α-quartz germania, complex of an Al dopant on a Ge site and a F dopant on an O site, charge +1, spin 1/2, about C1 symmetry, nucleus: Ge with 4 O at 1.73 to 1.74 Å, 3.54 Å from the atom with the most spin | DD-PBE0 on HSE06 geometries (remark: HSE06, which gave the structure, may spread the hole too far) | nuclear quadrupole coupling constant C_Q of ⁷³Ge: -8.37 MHz | N↑ − N↓ in the atom's Voronoi cell: -0.001 electrons